Calculations on tantalum replacing gallium (TaGa) in CuAu-I ordered GaInAs2 (chemically ordered alloy, most stable configuration at every charge state) with DD-r2SCAN (remark: not checked against measurements) yield a defect relaxation volume in charge state +2 at EF = E_VBM of 12.0 Å³, a V_rel (q = +2, EF = CBM) of 43.9 Å³, a rate of change of the formation energy with equibiaxial tensile strain in (001), charge +2, Fermi level at the top of the valence band of -129 meV/% and a strain derivative of the defect formation energy, dE_f/dε, for uniaxial tensile stress along [100] (tetragonal cell axes), q = +2, EF at the VBM of -63 meV/%.

Calculations on one Zn atom on free-standing monolayer 1H-MoS2 with O substituting both S atoms of one column with rev-vdW-DF2 on r2SCAN+rVV10 geometries (remark: the same calculation in r2SCAN+rVV10 missed its lab check) yield an Eb at the lowest-energy site, relative to the free atom (positive = bound) of 0.22 eV, an energy at the penetration transition state, referenced to the free atom of 5.11 eV, a ΔE_min (ref. adatom on pristine sheet) of -0.07 eV and a relative energy of the pass-through transition state (zero: adatom on pristine sheet) of 5.27 eV.

With PBEsol on HSE06 geometries, we obtain for an N dangling bond (backed by two Si) with S in place of the N (charge 0; 4.0 Å into the amorphous Si4O5N2 from the interface; nearest its centre are S at 0.0 Å, Si at 2.1 Å and Si at 2.1 Å) in a stack of Si(001)–Si4O5N2 interface (remark: atoms' shifts narrowly missed their lab check; one small model of the interface) a change in Si 2p binding energy on introducing the defect (initial-state model, 2-atom average for the higher-valued of 2 kinds of site 3.8 Å from the defect centre) of -0.01 eV and an initial-state O 1s binding energy shift due to the defect, for a single atom 3.8 Å from the defect centre of -0.09 eV.

Calculations on an O atom (bonded to 2 In and 2 Ga at 1.89 to 2.57 Å) in amorphous In-Ga oxide (In:Ga = 1:5) (defect-free, quenched sample 7) with r2SCAN with semicore states (remark: such values missed their lab check; a learned potential made the glass) yield an electric quadrupole coupling constant C_Q of the O-17 nucleus of -4.95 MHz.

Calculations on the reactant complex of the gas-phase protolysis Ti(N(CH3)2)3Cp + CH3OH → Ti(N(CH3)2)2(CH3O)Cp + HN(CH3)2 (multiplicity = 1) with ωB97X-D3(BJ) yield a H–N distance (bond formed in the reaction) of 1.90 Å and a Mayer bond index of the H-N bond that the reaction creates of 0.06.

With binary-encounter-Bethe (BEB) theory on G0W0 levels//ωB97X-D3(BJ), we obtain for gaseous C2H5Br (name: bromoethane) (remark: not checked against measurements) a total electron-impact ionization cross section Q_ion(12 eV) of 0.498 Å², a total electron-impact ionization cross section Q_ion(15 eV) of 1.72 Å², a total electron-impact ionization cross section Q_ion(20 eV) of 4.15 Å², a total electron-impact ionization cross section Q_ion(30 eV) of 7.49 Å², a total electron-impact ionization cross section Q_ion(50 eV) of 9.97 Å² and a total electron-impact ionization cross section Q_ion(70 eV) of 10.3 Å².

With HSE06, we obtain for calcium replacing yttrium (CaY) in cubic yttrium(III) oxide in Ia-3, no. 206 (Y sublattice position coordinated by 6 O atoms, mean separation 2.28 Å, total spin magnetization 2 μB (charge state +1), 1 μB (charge state 0)) (remark: the same atoms are lower as another defect; from an extrapolated curve; such values missed their lab check) a Franck–Condon energy EFC in final charge state +1, from the ground-state geometry of initial charge state 0 of 1.00 eV and a dimensionless Huang–Rhys coupling constant S for the defect relaxing in charge state +1 from its charge 0 geometry of 28.

Calculations on the entrance-channel complex of the gas-phase WO2Cl2 + PH3 → WO2(PH2)Cl + HCl protolysis (multiplicity = 1) with ωB97M-V//ωB97X-D3(BJ) (remark: not checked against measurements) yield an enthalpy at 298 K with respect to the infinitely separated reactants of -26.5 kJ mol⁻¹.